Calculated properties

Compound  Space group  System  Theory  Remark  Spin population summed over all Hf atoms [electrons]  Spin population summed over all La atoms [electrons]  Spin population summed over all O atoms [electrons]  Spin population summed over all Ta atoms [electrons]
hafnium oxide  Pca2₁  defect pair of a La substitutional on Hf and a Ta substitutional on Hf, charge state -1, total spin 1/2, approximate point group C1  PBEsol on HSE06 geometries  the electron may be partly the host's own  0.12  0.03  0.29  0.56